First-principles data

When Ba2MnZn2P2O2 (I4/mmm) is calculated with DFT (r2SCAN), the ΔEf is -1.6 eV atom⁻¹.
When tetragonal SrPbP (P4/nmm) is calculated with hybrid DFT (HSE06), the ΔEf is -0.7 eV atom⁻¹.
We ran DFT (r2SCAN) on tetragonal Cs2SnCl3I (I4mm) and found that its ΔEf is -1.7 eV atom⁻¹.
When rhombohedral Si5Ge3Sn2 (R3m) is calculated with PET-OMat-S (machine-learned potential), the ΔEf is 0.1 eV atom⁻¹.
We ran LAK on cubic Y6In2O (Fm-3m) (remark: doubtful: it includes the strain energy of another functional's geometry) and found that its ΔEf is -1.0 eV atom⁻¹.
When hexagonal Ba2Ag2AsBi (P-6m2) is calculated with DFT (PBEsol), the ΔEf is -0.7 eV atom⁻¹.
We ran PET-MAD-S 1.6 (machine-learned potential) on orthorhombic CdPbSnS3 (Pmn21) and found that its ΔEf is -0.6 eV atom⁻¹.
When rhombohedral BeZn4S4Te (R3m) is calculated with r²SCAN+D4, the ΔEf is -0.9 eV atom⁻¹.
When trigonal FrK2F3 (P-3m1) is calculated with LAK, the ΔEf is -2.9 eV atom⁻¹.
When tetragonal MnZnGe (P4/nmm) is calculated with DFT (r2SCAN) (remark: not the ground state), the ΔEf is -0.1 eV atom⁻¹.
When cubic Ni3AuIn4 (Im-3m) is calculated with DFT (r2SCAN), the ΔEf is 0.0 eV atom⁻¹.
When Ca2Ni3As (R-3m) is calculated with optB88-vdW (remark: doubtful: it includes the strain energy of another functional's geometry), the ΔEf is -0.5 eV atom⁻¹.
When orthorhombic La2Cu2Zn (Immm) is calculated with r²SCAN+rVV10, the ΔEf is -0.2 eV atom⁻¹.
We ran TM on tetragonal ZrAuGa2 (P4/mmm) and found that its ΔEf is -0.6 eV atom⁻¹.
When tetragonal MgLa2 (P4/mmm) is calculated with MACE-MPA-0 (machine-learned potential), the ΔEf is -0.1 eV atom⁻¹.
When tetragonal KNa4CuO2Se (P4/mmm) is calculated with hybrid DFT (HSE06), the ΔEf is -1.2 eV atom⁻¹.
When cubic NaLiSe (F-43m) is calculated with DFT (PBEsol), the ΔEf is -1.1 eV atom⁻¹.
When trigonal Ba3Bi2 (P-3m1) is calculated with DFT (PBEsol), the ΔEf is -0.9 eV atom⁻¹.
We ran DFT (r2SCAN) on Ag2Sc2S3Se (C2) and found that its ΔEf is -1.3 eV atom⁻¹.
When trigonal In4Ga2As3Sb3 (P3m1) is calculated with hybrid DFT (HSE06) (remark: doubtful: it includes the strain energy of another functional's geometry), the ΔEf is -0.2 eV atom⁻¹.
We ran hybrid DFT (HSE06) on MgCd2HgO4 (Cmmm) and found that its ΔEf is -1.2 eV atom⁻¹.
When tetragonal Sc4AuAg3 (P4/mmm) is calculated with hybrid DFT (HSE06), the ΔEf is -0.4 eV atom⁻¹.
When orthorhombic GeSi5 (Imm2) is calculated with DFT (LDA) (remark: doubtful: it includes the strain energy of another functional's geometry), the ΔEf is 0.0 eV atom⁻¹.
We ran DFT (PBEsol) on hexagonal Sc2S (P63/mmc) and found that its ΔEf is -1.2 eV atom⁻¹.